## F-43m phase of AlSb with Ge-for-Al substitution at 6.25% of the Al positions (doping level 1.1×10²¹ cm⁻³), non-SOC calculation, ordered array of charge-neutral dopants, undoped r2SCAN+rVV10 cell parameters
DFT-r2SCAN results
remark: not checked against measurements; the conduction band edge is ill-defined
shift on doping of the lowest level into which the conduction band edge splits (minority spin): -0.375 eV
spectral weight of the lowest level into which the conduction band edge splits (minority spin): 25 %
shift on doping of the second-lowest level into which the conduction band edge splits (minority spin): 0.052 eV
spectral weight of the second-lowest level into which the conduction band edge splits (minority spin): 73 %

## hexagonal N6Ta5 (P63/mcm), H bound to the N vacancy, hydrogen absorbed from gaseous H2 at a site bordered by 4 Ta, counting the cost of creating the vacancy by moving one N to its elemental phase
r2SCAN+rVV10 on rescaled r2SCAN geometries results
remark: not checked against measurements; the real crystal is probably full of vacancies, unlike this ideal one
solution energy (without zero-point energy): 2.14 eV
solution energy (with zero-point energy from r2SCAN): 2.19 eV

## the gas-phase oxidative addition Rh(acac)(cod) + CH4 → RhH(acac)(CH3)(cod), acac: acetylacetonate, cod: 1,5-cyclooctadiene
ωB97M-V//ωB97X-D3(BJ) results
remark: this method missed its lab check on activation energies
activation enthalpy at 298 K (from separated reactants, singlet path): 155.5 kJ/mol

## non-crystalline GeSe, reaction Ge-Se + H2O → Ge-OH + H-Se of one molecule with one Ge-Se bond, one representative reaction site, 2.37 Å bond, target Ge linked to 2 Se and 2 Ge, leaving-group Se linked to 2 Ge at 107° to that bond
PBE0-D3(BJ) on r2SCAN+rVV10 geometries results
remark: the same calculation in r2SCAN+rVV10 missed its lab check on reaction energies; a learned potential made the glass
reaction energy (from the free gas and the empty glass, negative if favourable): 1.03 eV